cubic intermetallic RhAl [Pm-3m], Si solute, chemical-potential range limited by precipitation of the pure elements or by vacancies forming spontaneously, without other compounds as competing phases
functional: r²SCAN
remark: this method missed its lab check; this route is in doubt
Rh-rich equilibrium activation enthalpy of diffusion via V_Rh, with its most stable site as the zero of energy: 9.19 eV
equilibrium activation energy for diffusion by the Rh vacancy mechanism, relative to its most stable site (Al-rich limit): 3.85 eV